Mn (space group R-3m, rhombohedral), (0001)-oriented surface, 9.9 Å film / vdW-DF-cx / vacuum work function 4.88 eV [measured: Mn (I-43m): work function = 3.8 eV (photoelectric)]